Calculated properties

PET-OMAD-S+D3(BJ) (machine-learned potential) predicts that rhombohedral YInSe<sub>3</sub> (No. 160) has a K<sub>0</sub> of 46 GPa.
r2SCAN meta-GGA predicts that Au6Sn2Bi3Sb (Amm2) has a unit-cell parameter a of 5.791 Å, a cell length b of 5.786 Å, a lattice parameter c of 17.50 Å, a crystal density of 12.28 g cm⁻³, an average nearest-neighbor distance ⟨d<sub>NN</sub>⟩ of 2.854 Å and a smallest first-neighbour distance of bismuth of 2.865 Å.
r2SCAN+D3(BJ) predicts that orthorhombic CBr<sub>4</sub> (No. 43) has an E<sub>f</sub> of -0.02 eV/atom.
HSE06 hybrid DFT gives orthorhombic NiCu<sub>3</sub>O<sub>6</sub> (No. 65) a magnetic moment per atom of 0.50 μB per atom.